{"compound": "Sr6AmO8", "space_group": "Fm-3m", "method": "DFT-r2SCAN", "site-resolved magnetic moment (Am) [Bohr magnetons]": 4.60}
{"compound": "Ac2ScGaO6", "space_group": "Fm-3m", "method": "DFT-r2SCAN", "energy spacing of the two uppermost valence bands [eV]": 0.00}
{"compound": "Ce2Pt4BeSi3", "space_group": "P-4m2", "method": "DFT-r2SCAN", "bare plasma frequency ωpl [eV]": 2.93, "rms electron group velocity at EF [×10⁵ m/s]": 2.87, "ρλ [×10⁻¹⁶ Ω m²]": 18.4, "plasma frequency along the direction where it is lowest [eV]": 1.40, "plasma frequency along the direction where it is highest [eV]": 3.45, "ρλ along the most favorable axis [×10⁻¹⁶ Ω m²]": 13.7}
{"compound": "PtCu2Sn4", "space_group": "R-3m", "method": "DFT-r2SCAN", "avg. Bader vol. (Pt) [Å³]": 23.4, "avg. Bader vol. (Cu) [Å³]": 14.8, "avg. Bader vol. (Sn) [Å³]": 22.6}
{"compound": "CuScW2O8", "space_group": "C2/c", "method": "r²SCAN shifted to the HSE06 gap", "calculated offset of the absorption onset above the band gap [eV]": 0.18, "direct absorption edge (α = 10 μm⁻¹) [eV]": 2.20, "absorption coefficient at 589 nm from direct transitions [per μm]": 2.1, "ideal PCE at 0.5 μm absorber thickness (direct transitions only) [%]": 19.1}
{"compound": "La2Mn2O7", "space_group": "Fd-3m", "method": "r²SCAN+U", "effective density of states in the valence band at 300 K [per cm³]": 1.8e+21, "energy separation to the next valence band of the same spin [eV]": 0.00, "energy distance to the opposite-spin VBM [eV]": 0.11}
{"compound": "Mg2ZnF6", "space_group": "Pnnm", "method": "DFT-HSE06", "calculated minimum direct band gap [eV]": 7.96, "bandgap calculated with spin–orbit coupling (SOC) [eV]": 7.89}
{"compound": "La2Zn3Si", "space_group": "Fmmm", "method": "DFT-r2SCAN", "average net Bader charge per La atom [e]": 1.42, "average net Bader charge per Zn atom [e]": -0.55, "average net Bader charge per Si atom [e]": -1.20}
{"compound": "Y2Ge5", "space_group": "Pmmn", "method": "DFT-r2SCAN", "resistivity–mean free path product along the worst axis [×10⁻¹⁶ Ω m²]": 106}
{"compound": "VCr2Mn", "space_group": "F-43m", "method": "DFT-r2SCAN", "reflectance dip wavelength [nm]": 410, "reflectance at the dip [%]": 50}
{"compound": "Mg30ZnCoO32", "space_group": "P4/mmm", "method": "r²SCAN+U", "energy above hull (E_hull) [meV per atom]": 3, "ρ [g/cm3]": 3.80}
{"compound": "ZrTa2Nb6", "space_group": "C2/m", "method": "DFT-r2SCAN", "resistivity–mean free path product along the worst axis [×10⁻¹⁶ Ω m²]": 8.02}
{"compound": "K2Ag2GeBr6", "space_group": "C2/m", "method": "r²SCAN+rVV10", "density-of-states mass of conduction electrons [m₀]": 0.52, "CB effective density of states at 300 K [per cm³]": 9.4e+18, "energy separation to the next conduction band [eV]": 1.05, "mh [m₀]": 1.1, "hole density-of-states effective mass [m₀]": 1.7, "effective density of states in the valence band at 300 K [per cm³]": 5.7e+19}
{"compound": "Mo8Mn", "space_group": "I4/mmm", "method": "DFT-r2SCAN", "N_4d(EF) of Mo in states/(eV·Mo atom)": 0.54, "N_3d(EF) of Mn in states/(eV·Mn atom)": 0.63}
{"compound": "Rb2NaFeOF5", "space_group": "I4mm", "method": "r²SCAN+U", "me* [m₀]": 4.40}
{"compound": "Ti2RhGe2", "space_group": "C2/m", "method": "DFT-r2SCAN", "Ge 4p PDOS per atom integrated over occupied states": 3.0, "centroid of the occupied Ge 4p PDOS (EF = 0) [eV]": -3.80}